First-principles data

## interstitial H in amorphous In2O3 (in cells of 150 atoms), site-averaged
DFT (r2SCAN) results
remark: a learned potential made the glass; not checked against measurements; the RPA puts such levels lower in energy
(+1/-1) transition level below the conduction band minimum (only hydride configurations counted for charge -1): -1.66 eV

## an O vacancy in amorphous In-Ga-Mg oxide (In:Ga:Mg = 1:1:1), mean over sites
hybrid DFT (HSE06) results
remark: a learned potential made the glass; not checked against measurements; the RPA puts such levels lower in energy; at some sites another trap is over 1 eV lower
transition level ε(+2/0) measured down from the CBM: 0.33 eV
energy separation EC − ET for the +2/0 transition, each charge state having made any downhill hop: 0.21 eV
thermodynamic +2/0 transition level measured down from the CBM, both charges on a single site: 0.46 eV

## interstitial O in amorphous InGaZnO4, at a site where it rests at charge 0 as a peroxide ion, with O bonded to Ga at 1.88 Å, Zn at 2.07 Å, and O bonded to Zn at 2.00 Å, Zn at 2.22 Å
hybrid DFT (HSE06) results
remark: a learned potential made the glass; not checked against measurements, and a related check on crystals missed; a single hole may be bound too weakly; one site in one model; includes a lasting rearrangement of the glass; a lower form of another sort isn't counted
transition level ε(0/−1) measured down from the CBM: 0.86 eV
transition level ε(0/−1) measured from the VBM: 1.72 eV

## O at an interstitial site in amorphous In-Ga-Zn oxide (In:Ga:Zn = 5:1:6 at. ratio), site stable as a peroxide at charge 0, O coordinated by Zn (1.97 Å) and Zn (1.99 Å), its partner O by In (2.15 Å) and In (2.24 Å)
HSE06 (relaxed in HSE06) results
remark: a learned potential made the glass; not checked against measurements, and a related check on crystals missed; one site in one model; includes a lasting rearrangement of the glass; a lower form of another sort isn't counted
transition level ε(−1/−2) measured down from the CBM: 1.27 eV
transition level ε(−1/−2) measured from the VBM: 1.02 eV

## H_i defect in amorphous In-Ga-Sn-Zn oxide (In:Ga:Sn:Zn = 2:1:1:2), site-averaged
DD-PBE0 results
remark: a learned potential made the glass; not checked against measurements
(+1/-1) transition level below the conduction band minimum (only hydride configurations counted for charge -1): -0.75 eV

## oxygen vacancy in amorphous In–W–Zn–O (In:W:Zn = 3:1:2), average over 4 sites, each O site surrounded by 2 In + 2 Zn
hybrid DFT (HSE06) results
remark: a learned potential made the glass; not checked against measurements; the RPA puts such levels lower in energy; single trapped electrons weren't searched, and may be lower in hybrids; at some sites another trap is over 1 eV lower
thermodynamic +2/0 transition level measured down from the CBM, both charges on a single site: 0.33 eV

## HZO in Cmmm, no. 65, Ti interstitial defect
hybrid DFT (HSE06) results
remark: a lower state may be missing; less sure for a partly filled d or f shell; a charge may not be stable; the carriers may be the host's own; the host's gap may be too narrow; this method missed its lab check
transition level ε(−1/−2) measured down from the CBM: 0.22 eV

## O at an interstitial site in amorphous In-Ga-Zn oxide (In:Ga:Zn = 1:3:6 at. ratio), site where the 0 charge state forms a peroxide anion, one O coordinated to three Zn at 1.92, 1.95 and 2.24 Å, the other to two Zn at 1.98 and 2.10 Å
DFT (r2SCAN) results
remark: a learned potential made the glass; not checked against measurements, and a related check on crystals missed; a single hole may be bound too weakly; one site in one model; includes a lasting rearrangement of the glass
transition level ε(0/−1) measured down from the CBM: 1.63 eV
transition level ε(−1/−2) measured down from the CBM: 0.88 eV
transition level ε(0/−1) measured from the VBM: 0.05 eV
transition level ε(−1/−2) measured from the VBM: 0.79 eV

## O at an interstitial site in amorphous In-Ga-Zn oxide (In:Ga:Zn = 1:1:2 at. ratio), site whose relaxed q = 0 state is a peroxy group, bonds in Å: first O to Ga 1.93 and Zn 2.04, second O to Ga 1.89 and Zn 1.97
DFT (r2SCAN) results
remark: a learned potential made the glass; not checked against measurements, and a related check on crystals missed; the RPA puts such levels lower in energy; one site in one model; includes a lasting rearrangement of the glass
transition level ε(0/−2) measured down from the CBM: 1.16 eV

## O at an interstitial site in amorphous Ga-Zn oxide (Ga:Zn = 2:1 at. ratio), at a site where it rests at charge 0 as a peroxide ion, with O bonded to Ga at 1.95 Å, Zn at 2.03 Å, Ga at 2.03 Å, and O bonded to Ga at 1.99 Å, Zn at 2.22 Å
DD-PBE0 results
remark: a learned potential made the glass; not checked against measurements, and a related check on crystals missed; a single hole may be bound too weakly; one site in one model; includes a lasting rearrangement of the glass; a lower form of another sort isn't counted
transition level ε(−1/−2) measured down from the CBM: 3.05 eV
transition level ε(−1/−2) measured from the VBM: 1.45 eV

## oxygen vacancy in amorphous Sn–Zn–O (Sn:Zn = 1:2), site-averaged
HISS results
remark: a learned potential made the glass; not checked against measurements; some of its traps are shallow in r2SCAN, and may ionise in a larger cell
transition level ε(+2/0) measured down from the CBM: 0.30 eV
energy separation EC − ET for the +2/0 transition, each charge state having made any downhill hop: 0.22 eV
thermodynamic +2/0 transition level measured down from the CBM, both charges on a single site: 0.49 eV

## H at an interstitial site in amorphous In-Sn-Zn oxide (In:Sn:Zn = 1:1:1 at. ratio), mean value over samples
HSE06 (relaxed in HSE06) results
remark: a learned potential made the glass; not checked against measurements; the RPA puts such levels lower in energy; some of its traps are shallow in r2SCAN, and may ionise in a larger cell
thermodynamic (+1/-1) level measured downwards from the conduction band minimum, with the site optimized separately for each charge state: -0.70 eV

## O at an interstitial site in amorphous In-Ga-Zn oxide (In:Ga:Zn = 5:1:3 at. ratio), where the defect of charge 0 is a peroxide species, first O coordinated to Zn at 2.03 Å and In at 2.18 and 2.65 Å, second to In at 2.10 and 2.16 Å
DFT (r2SCAN) results
remark: a learned potential made the glass; not checked against measurements, and a related check on crystals missed; the RPA puts such levels lower in energy; one site in one model
transition level ε(0/−2) measured down from the CBM: 0.58 eV

## H at an interstitial site in amorphous In-Si oxide (In:Si = 14:1 at. ratio), structure 5, 152 atoms per cell
DFT (r2SCAN) results
remark: a learned potential made the glass; not checked against measurements; the RPA puts such levels lower in energy
depth of the (+1/-1) level below the conduction band edge with each charge state at its most stable site and only the hydride counted at -1: -1.60 eV

## amorphous SnO2 containing an H_i defect, structure 1, 156 atoms per cell
HSE06 (relaxed in HSE06) results
remark: a learned potential made the glass; not checked against measurements; the RPA puts such levels lower in energy
depth of the (+1/-1) level below the conduction band edge with each charge state at its most stable site and only the hydride counted at -1: -1.25 eV
thermodynamic (+1/-1) level measured downwards from the conduction band minimum, with the site optimized separately for each charge state: -0.53 eV

## interstitial H in amorphous In-Ti oxide (In:Ti = 5:1), 155-atom sample no. 5
HISS results
remark: a learned potential made the glass; not checked against measurements
depth of the (+1/-1) level below the conduction band edge with each charge state at its most stable site and only the hydride counted at -1: -0.57 eV
thermodynamic (+1/-1) level measured downwards from the conduction band minimum, with the site optimized separately for each charge state: -0.31 eV